Computed values

Crystal  Symmetry  Case  Theory  Bond length H-Hf (the shortest at the defect, 96-site cell, one k-point) [Å]  Mean distance from H to 2 Hf neighbours (for the defect's H with the longer distance to its nearest Hf, 96-site cell, one k-point) [Å]
HfO$_{2}$  Pca2$_{1}$, No. 29  pair made of a H interstitial defect and a H interstitial defect ($\mathrm{H_{i}}$–$\mathrm{H_{i}}$), q = -2, point group C1  HSE06 at r2SCAN's lattice  1.902  1.968